compound  system  functional  average distance between Ce and the ligand's coordinating O [Å]  Ce–water bond distance (avg.) [Å]  count of donated hydrogen bonds to outer-sphere water  number of H-bonds accepted by the solute from the outer waters
[Ce(H₂PO₂)(H₂O)₇]2+ cation in aqueous media  dodecahedral, doublet, ligand bound by 1 O; ligand, in any protonation state: hypophosphite  B3LYP-D4/C-PCM with 12 explicit outer waters  2.430  2.598  11  5